[rev-vdW-DF2] Rh(CO) adsorbed on the mixed aluminum/rhodium-terminated (110) face of RhAl already carrying 11.9 aluminum adatoms per square nanometer, lateral cell area: 1.01 nm²: minimum bond length from adsorbed-species rhodium to surface aluminum = 2.66 Å, Rh–C bond distance in the adsorbate = 1.87 Å, C–O bond distance in the adsorbate = 1.16 Å